Calculated properties

Task: estimate the r2SCAN+U result for orthorhombic magnesium iron oxide (MgFe$_{3}$O$_{4}$) (Pmn2$_{1}$).
Answer: magnetization M 0.00 μB/atom

Q: What does r2SCAN+rVV10 give for cubic LiLuPtSn intermetallic (F$\bar{4}$3m)?
A: The magnetization M is 0.00 μB/atom.

Task: estimate the r2SCAN+U result for orthorhombic magnesium titanium oxide (MgTi$_{2}$O$_{4}$) (Imm2).
Answer: magnetization M 0.00 μB/atom

Q: What does r2SCAN meta-GGA give for orthorhombic barium copper cobalt nitride (Ba$_{2}$CuCoN$_{2}$) (Fmmm)?
A: The magnetization M is 0.00 μB/atom.

Task: estimate the r2SCAN+rVV10 result for monoclinic V$_{3}$AsSe$_{3}$ (Cm).
Answer: magnetization M 0.00 μB/atom

Task: estimate the r2SCAN meta-GGA result for monoclinic titanium ruthenium boride (TiRu$_{3}$B$_{2}$) (Cm).
Answer: magnetization M 0.06 μB/atom

Task: estimate the r2SCAN meta-GGA result for Y2HfSi (C2/m).
Answer: magnetization M 0.00 μB/atom

Q: What does r2SCAN+rVV10 give for hexagonal NiSi$_{2}$S$_{5}$ (P6$_{3}$/mmc)?
A: The magnetization M is 0.00 μB/atom.

Task: estimate the r2SCAN meta-GGA result for Mo(N3)3 (Pm-3m).
Answer: magnetization M 0.00 μB/atom

Task: estimate the r2SCAN meta-GGA result for SrRu2O4 (I41).
Answer: magnetization M 0.00 μB/atom

Q: What does r2SCAN+rVV10 give for monoclinic stannous chlorophosphate (P2$_{1}$)?
A: The magnetization M is 0.00 μB/atom.

Q: What does r2SCAN+U give for monoclinic Li$_{6}$Mn$_{2}$O$_{5}$F$_{3}$ (C2/m)?
A: The magnetization M is 0.00 μB/atom.

Q: What does r2SCAN meta-GGA give for cubic TaCo$_{6}$Zn intermetallic (Fm$\bar{3}$m)?
A: The magnetization M is 0.89 μB/atom.

Q: What does r2SCAN+U give for monoclinic Ni$_{2}$O(AsO$_{4}$) (C2/c) (remark: the magnetic order is undecided)?
A: The magnetization M is 0.38 μB/atom.

Task: estimate the r2SCAN+rVV10 result for Y3RuSb6 (Pmmn).
Answer: magnetization M 0.00 μB/atom

Task: estimate the r2SCAN meta-GGA result for ThScIr2 (Fm-3m).
Answer: magnetization M 0.00 μB/atom